First-principles data

BaI2Cl4 in I4/mmm / r²SCAN / calculated density 3.30 g/cm^3 / atomization energy per atom 2.69 eV per atom